Calculated properties

1. gaseous SiH3(CH2tBu), name: (neopentyl)silane: ωB97X-D3(BJ) Si–H distance (center to ligand) 1.489 angstrom, Si–C distance (center to ligand) 1.878 angstrom, smallest C–Si–H bond angle 108 degrees, θ_max(C–Si–H) 113 degrees, H–Si–H angle 108 degrees
2. second transition state in the aqueous cleavage of the Si-H bond of Si(OH)F2-H by water, 3 further explicit waters, in pure water, associative path; at this point: Si-H breaks and 3 H transfers: B3LYP-D4/C-PCM r(Si–H_leaving) 1.695 angstrom, absolute value of the imaginary frequency 704 1/cm
3. entrance complex for the SiHCl₂ + OH abstraction channel of the gas-phase O + SiH₂Cl₂ reaction, S = 1: ωB97X-D3(BJ) Si–H distance (bond broken in the reaction) 1.47 angstrom, Si-H MBO (bond broken on reaction) 0.94, d(O–H) for the bond formed by the reaction 3.00 angstrom, Mayer bond order of the O–H bond formed in the reaction 0.00
4. the gas-phase ligand exchange SiCl(CH3)3 + Si2H6 → SiHCl(CH3)2 + CH3SiH2SiH3: ωB97X-D3(BJ) length of the new silicon–hydrogen bond in the first reaction product 1.48 angstrom, MBO(Si–H) for the new bond in the first product 0.95, Hirshfeld stockholder charge on the first product's silicon atom 0.37 e, d(Si–C) of the new bond in the second product 1.88 angstrom, Si–C Mayer bond order in the second product (new bond) 1.11, q_Hirshfeld(Si) at the reaction site in the second product 0.23 e